- InGaZnO4 with an amorphous structure, In atom (neighbours O at 2.06, 2.10, 2.10, 2.28 and 2.36 Å; nearest metal Ga at 2.96 Å; 2.15 Å from the defect) at an O vacancy (charge +1; the missing O was bonded to 2 In and 1 Ga; nearest metals Ga at 1.9 Å, In at 2.1 Å, In at 3.0 Å, Ga at 3.7 Å and Ga at 3.7 Å): LAK on r2SCAN geometries (remark: not checked against measurements; a learned potential made the glass; it may ionize in a larger cell; the isotropic part lacks core polarization; this form is never the stable one in HSE06) isotropic ¹¹⁵In hyperfine coupling 584 MHz, principal ¹¹⁵In hyperfine value (smallest in size) 549 MHz, principal ¹¹⁵In hyperfine value (middle in size) 554 MHz, principal ¹¹⁵In hyperfine value (largest in size) 649 MHz